First-principles data

Crystal  Symmetry  Case  Theory  Remark  Result
SrMnRhGe2  -  (100) film, about 8 Å thick  GGA-PBEsol  -  WF 3.70 eV
AlCoTa4  P4/mcc, No. 124  -  GGA-PBEsol  -  K0 203 GPa
ZnRu2Nb  Immm, No. 71  -  GGA-PBEsol  -  θD^el 394.7 K
ordered SnS0.5Se1.5  P1, No. 1  P substituting for Se (site 5 of 6), 1 out of 12  HSE06+D3(BJ)  -  calculated largest energy gap near the Fermi level 0.706 eV; calculated occupied-unoccupied gap 0.000 eV
Pt2YLa(010) surface  Amm2, No. 38  film 11.5 angstroms in thickness  HSE  -  density of states within about 0.2 eV of the Fermi energy 0.640 states/eV per atom
CuAg2NiO4  P2/m, No. 10  Pt substituting for Ni, 1 out of 4  HSE  doubtful  energy of substitution 0.33 eV
InHf3  P63/mmc, No. 194  -  GGA-PBEsol  -  K0 115 GPa
NbLaSr2N4  Pmn21, No. 31  neutral Nb vacancy defect, supercell of 32 atoms  r2SCANh  doubtful: differences from other cells or methods may come from unequal k-meshes, smearings or other settings  largest atomic spin magnetic moment 1.567 Bohr magnetons